PET-OMat-S (machine-learned potential) run on S (C2/m) (remark: doubtful: it includes the strain energy of another functional's geometry) finished: ΔE relative to P3221 = 486.8 meV per atom
rigid-ion Morse (force field) run on α-PbO2-type GeO2 (Pbcn) finished: ΔE relative to P3221 = 10.07 meV per atom
DFT (PBEsol) run on alpha-cristobalite SiO2 (P4_12_12) finished: ΔE relative to P3221 = 12.59 meV per atom
DFT-LDA run on Se (Pbam) (remark: doubtful: it includes the strain energy of another functional's geometry) finished: ΔE relative to P3221 = 80.15 meV per atom
PBE+D3 run on SnO2 (tin oxide) (P3_121) (remark: doubtful: it includes the strain energy of another functional's geometry) finished: ΔE relative to P3221 = 0.02 meV per atom
DFT (PBEsol) run on AlBiO4 (aluminum bismuth oxide) (I-4) finished: ΔE relative to P3221 = 21.16 meV per atom
SevenNet-0 (machine-learned potential) run on AlPO4 (I-4) finished: ΔE relative to P3221 = -9.42 meV per atom
WC run on NaCl-type HgTe (remark: doubtful: it includes the strain energy of another functional's geometry) finished: ΔE relative to P3221 = 26.31 meV per atom
DFT (r2SCAN) run on Te (C2/m) (remark: doubtful: it includes the strain energy of another functional's geometry) finished: ΔE relative to P3221 = 56.52 meV per atom